Computed values

We ran r2SCAN on r2SCAN+rVV10 geometries on a surface Hf atom (bonded to 6 O and H; 1.0 Å below the adsorbate-free surface's top heavy atom) beside reacted Si2H6 (split into H5Si2 (on Hf and O) and H (on Hf)) on clean (001) face of HfO2 in the monoclinic phase (coverage 0.95 per nm²) (remark: the surface is metastable, as it has a lower form; other products may be lower) and found that its Bader charge of Hf (ground state) is 2.58 e and its Bader charge of Hf (with the core hole, counting its charge) is 2.69 e.